First-principles data

At the r²SCAN level, rhombohedral Al1 N4 Sc1 Y2 in No. 160 shows a hole mass (harmonic mean over directions) of 0.429 m_e. According to HSEsol, CdPb3S3Se in Pmmm (remark: doubtful) has a hole mass (harmonic mean over directions) of 0.086 m_e.